Crystal & Space group & Functional & ⟨d⟩ from the Sb site to its 12 NNs [angstrom] \\
\hline
Sb$_{3}$AgSn & Cm, No. 8 & GGA-PBEsol & 3.361 \\